Computed values

Q: What does LDA give for PtPdGeSi (space group Pmn21)?
A: The N(E) within ~0.2 eV of E_F is 0.227 states/eV per atom.

Task: estimate the PBEsol result for Ni3Sb (space group P63/mmc) ((0001)-plane biaxial strain: +1%).
Answer: N(E) within ~0.2 eV of E_F 0.817 states/eV per atom, elastic strain energy 2.248 meV per atom and mean in-plane stress σ_∥ (positive = tensile) 2.666 GPa

Task: estimate the LDA result for CoNiGe2Si2 (space group R-3m) ([1-100], [0001] shear strain component = +2.25%).
Answer: N(E) within ~0.2 eV of E_F 0.204 states/eV per atom, elastic strain energy 1.197 meV per atom and τ_shear 1.282 GPa

Task: estimate the PBEsol result for HfTiV2Si4 (space group Pm).
Answer: N(E) within ~0.2 eV of E_F 0.638 states/eV per atom

Task: estimate the SCAN result for TiBiFe2O6 (space group R3) (under an applied pressure of 9 GPa).
Answer: N(E) within ~0.2 eV of E_F 0.728 states/eV per atom, spin polarisation of the electronic states near the Fermi level -24.05 % and highest spin moment of any atom 3.836 μB

Task: estimate the LDA (VWN) result for Al2PdAu (space group Fm-3m) (on the lattice of Li2PdAu).
Answer: N(E) within ~0.2 eV of E_F 0.192 states/eV per atom

Task: estimate the LDA result for AlB2-type lutetium diboride ((0001)-plane biaxial strain: -1.5%).
Answer: N(E) within ~0.2 eV of E_F 0.306 states/eV per atom and average v_F 6.757 10⁵ m/s

Task: estimate the PBE result for Ag2CoSb (space group Fm-3m) (remark: not the ground state).
Answer: N(E) within ~0.2 eV of E_F 1.495 states/eV per atom, average v_F 1.679 10⁵ m/s, spin polarisation of the electronic states near the Fermi level -81.55 % and highest spin moment of any atom 1.431 μB

Task: estimate the PBEsol result for A15 trimolybdenum silicide (space group Pm-3n) (remark: doubtful).
Answer: N(E) within ~0.2 eV of E_F 0.511 states/eV per atom

Task: estimate the PBE result for TaVMoSi6 (space group P2) (at 1.5 GPa).
Answer: N(E) within ~0.2 eV of E_F 0.404 states/eV per atom

Q: What does r2SCAN+rVV10 give for Sn3CuO4 (space group P4mm) ((100)-plane biaxial strain: -2.4%)?
A: The N(E) within ~0.2 eV of E_F is 0.099 states/eV per atom, the spin polarisation of the electronic states near the Fermi level is -44.19 % and the highest spin moment of any atom is 0.572 μB.

Q: What does PW91 give for PtNiGe (space group I-4m2)?
A: The N(E) within ~0.2 eV of E_F is 0.328 states/eV per atom and the average v_F is 8.199 10⁵ m/s.

Q: What does RPBE give for ScNi5 (space group P6/mmm) (-1.6% uniaxial strain along [0001])?
A: The N(E) within ~0.2 eV of E_F is 0.966 states/eV per atom, the spin polarisation of the electronic states near the Fermi level is -38.12 %, the highest spin moment of any atom is 0.411 μB, the elastic strain energy is 3.046 meV per atom and the axial stress under uniaxial loading (tensile positive) is -4.215 GPa.

Task: estimate the PBE result for Pb5As (space group R32) (cell parameters taken from Pb5Sb).
Answer: N(E) within ~0.2 eV of E_F 0.585 states/eV per atom

Q: What does revPBE give for rhombohedral elemental antimony (space group R-3m) ((0001)-plane biaxial strain: +1.2%) (remark: doubtful)?
A: The N(E) within ~0.2 eV of E_F is 0.058 states/eV per atom.

Task: estimate the PBEsol result for CoSbS2Te2 (space group P-6m2).
Answer: N(E) within ~0.2 eV of E_F 0.562 states/eV per atom

Task: estimate the PBE result for SrPbRu2O6 (space group Fm-3m).
Answer: N(E) within ~0.2 eV of E_F 0.458 states/eV per atom, spin polarisation of the electronic states near the Fermi level 3.76 % and highest spin moment of any atom 0.968 μB

Q: What does r2SCAN give for WNbS2Se2 (space group P3m1)?
A: The N(E) within ~0.2 eV of E_F is 0.450 states/eV per atom.

Q: What does rev-vdW-DF2 give for Zn6GaSb (space group P-6m2)?
A: The N(E) within ~0.2 eV of E_F is 0.372 states/eV per atom.

Task: estimate the optB88-vdW result for Hf2TiC3 (space group P-3m1).
Answer: N(E) within ~0.2 eV of E_F 0.143 states/eV per atom

Task: estimate the r2SCAN+D3(BJ) result for HfZrSe3Te (space group P3m1) (-0.5% biaxial strain in the (0001) plane).
Answer: N(E) within ~0.2 eV of E_F 0.146 states/eV per atom

Task: estimate the SCAN result for cubic antiperovskite MgCNi3 ((001)-plane biaxial strain: -1.6%).
Answer: N(E) within ~0.2 eV of E_F 0.826 states/eV per atom

Task: estimate the PW91 result for Zr3Cu4Ge2 (space group P-62m) (+1% axial strain in the [1-100] direction).
Answer: N(E) within ~0.2 eV of E_F 0.374 states/eV per atom

Q: What does AM05 give for Bi3Sb (space group Cm) (remark: doubtful)?
A: The N(E) within ~0.2 eV of E_F is 0.084 states/eV per atom.